First-principles data

the aqueous conversion of [Ga(NH2OH)(OH)(H2O)4]²⁺ (octahedral, singlet, ligand bound by 1 O on N, protonated at amine N) to [Ga(NH2OH)(OH)(H2O)3]²⁺ (trigonal bipyramidal, singlet, ligand bound by 1 O on N, protonated at amine N) (balanced by liquid water; ligand, in any protonation state: hydroxylamine) was studied in PBE0-D3(BJ)/SMD//B3LYP-D4 with no outer waters (remark: not checked against measurements), where its standard Gibbs energy change at 25 °C equals 21.2 kJ mol⁻¹.

Within r²SCAN, an In atom (bonded to 5 O; 2.60 Å from the defect) at interstitial H (charge +1; as a hydroxyl; nearest metals In at 2.6 Å, In at 2.6 Å, In at 2.7 Å, In at 3.2 Å and In at 3.5 Å) in amorphous mixed oxide of indium, gallium and zinc in the atomic proportions 4:1:1 (remark: such values missed their lab check, which had only other elements; a learned potential made the glass; the structure isn't a minimum in HSE06) is found to have a ¹¹⁵In NMR quadrupolar coupling parameter C_Q of -252 MHz and a quadrupolar asymmetry parameter ηQ of 0.52.

Within r2SCAN+rVV10, a free-standing (100) film of 6 cation layers cut from polar orthorhombic (Pca21) ZrO2 (polar axis c, in-plane lattice relaxed, with areas as cut, bare) (remark: this method missed its lab check; the film left that phase as it relaxed, and what it became depends on the search) is found to have a cation layer 1–2 spacing change vs. bulk (layer 1 at surface, avg. of both sides) of -6.1 %, a cation layer 2–3 spacing change vs. bulk (layer 1 at surface, avg. of both sides) of 4.4 % and a cation layer 3–4 spacing change vs. bulk (layer 1 at surface, avg. of both sides) of -6.5 %.

the reactant complex of the gas-phase oxidative addition Ru(CH2CHCHCH2)(CO)2 + Si2H6 → Ru(CH2CHCHCH2)(SiH3)2(CO)2 (singlet) was studied in PW6B95-D3(BJ)//ωB97X-D3(BJ) (remark: not checked against measurements), where its 298 K enthalpy referenced to the isolated reactants equals -110.1 kJ mol⁻¹.

An O atom (bonded to 2 In and 2 Zn; 3.51 Å from the defect) at interstitial H (charge -1; as a hydroxyl; nearest metals Zn at 2.3 Å, Zn at 2.4 Å, Zn at 2.5 Å, Zn at 2.7 Å and Zn at 2.9 Å) in In-Zn-O in the amorphous phase (In:Zn at. ratio 1:3) was studied in r²SCAN (remark: not checked against measurements; a learned potential made the glass; it may ionize in a larger cell; metals trap two of the electrons, and in HSE06 such forms are almost never as stable as charge +1; includes a lasting rearrangement of the glass; without the cell's charged background, about 0.2 eV higher per unit of positive charge; with the core hole its sign may differ), where its initial-state contribution to the O 1s binding energy shift from the average over O atoms in the defect-free film equals 0.38 eV and its initial-state ΔBE(O 1s) vs. the same atom without the defect equals -0.11 eV.

IrF₆ (g) + 3 HCHO (g) = Ir (s) + 3 CO (g) + 6 HF (g) was studied in ωB97M-V with measured sublimation enthalpies (remark: this method missed its lab check), where its ΔH_rxn(298 K) equals -7.40 eV.

The band of the rock of CH3 bonded to Si (the highest in wavenumber of 3 such; 3 modes per cell) at the reacting site after the step N-H* + SiMe3(NMe2) → N-SiMe3* + HNMe2 on α-cristobalite SiO2(101) with 4.9 NH2 per nm² (1.6 nm² cell) was studied in rev-vdW-DF2 (remark: such values missed their lab check in r2SCAN+rVV10; one of several forms of this termination; the product may have lower forms), where its intensity-weighted mean harmonic frequency equals 846 cm-1.

Within r²SCAN, a Zn atom (bonded to 4 O; 2.86 Å from the defect) at interstitial H (charge -1; as H on metal; nearest metals Zn at 1.7 Å, In at 1.9 Å, Zn at 2.8 Å, Zn at 2.9 Å and Zn at 3.2 Å) in amorphous In-Ga-Zn oxide (In:Ga:Zn = 1:3:6) (remark: such values missed their lab check; a learned potential made the glass; usually not the lowest form at this charge) is found to have a zinc-67 quadrupolar coupling C_Q of 25.5 MHz and a quadrupolar asymmetry parameter ηQ of 0.07.

MoF₆ on C₂H₅-precovered Mo(110) (3.6 C₂H₅/nm²) (1.12 nm² cell) was studied in rev-vdW-DF2 (remark: this method missed its lab check on clean surfaces; the layer rearranges into a higher form than its reference, and a lower one may exist), where its adsorption energy, with more negative values meaning stronger binding equals -3.06 eV.

Within B2GP-PLYP-D3(BJ)//ωB97X-D3(BJ), the SiH₃CH₂CH₂SiH₂⁻ + H dissociation channel of electron attachment to an isolated (CH₂SiH₃)₂ molecule (parent molecule: 1,4-disilabutane) (remark: not checked against measurements) is found to have a thermochemical threshold at 0 K of 2.56 eV.

inward C diffusion at Ta(110) (1.6 C atoms/nm², from its most stable site on the surface to that up to 2.15 Å deep) was studied in rev-vdW-DF2, where its energy barrier for the entire pathway, neglecting zero-point vibrational energy equals 1.31 eV, its zero-point vibrational energy (ZPVE) correction to the barrier height equals -0.03 eV and its rate prefactor ν at 300 °C equals 6.8e+12 s⁻¹.

Within ωB97M-V//ωB97X-D3(BJ), gaseous BCl(NMe2)2 (name: chlorobis(dimethylamino)borane) (remark: not checked against measurements) is found to have an adiabatic ionization energy of 7.97 eV.